| formula | symmetry | functional | result |
|---|---|---|---|
| Ti2WMo3Re4 | R-3m | r2SCAN | α_sol (flat surface) 36 %; −Re(ε)/Im(ε) at a wavelength of 633 nm 0.00; spectral reflectance at 633 nm 57 %; daylight transmittance at a film thickness of 10 nm 16 %; absolute reflectance anisotropy between polarizations at 633 nm 0 points; mean interband contribution to Im ε between 800 and 2500 nm 71.0 |
| BaGa3Sn | I4mm | r2SCAN | α_sol (flat surface) 38 %; −Re(ε)/Im(ε) at a wavelength of 633 nm 0.00; spectral reflectance at 633 nm 58 %; daylight transmittance at a film thickness of 10 nm 16 %; absolute reflectance anisotropy between polarizations at 633 nm 3 points; mean interband contribution to Im ε between 800 and 2500 nm 31.5 |
| PdCu4Al2 | C2/m | r2SCAN | α_sol (flat surface) 26 %; −Re(ε)/Im(ε) at a wavelength of 800 nm 2.13; spectral reflectance at 800 nm 86 %; daylight transmittance at a film thickness of 10 nm 53 %; absolute reflectance anisotropy between polarizations at 800 nm 11 points; plasma frequency anisotropy ω_p,mid/ω_p,max along the principal axes 0.84 |
| ThAl2 | P63/mmc | r2SCAN | α_sol (flat surface) 29 %; −Re(ε)/Im(ε) at a wavelength of 250 nm 0.40; spectral reflectance at 250 nm 47 %; absolute reflectance anisotropy between polarizations at 250 nm 5 points |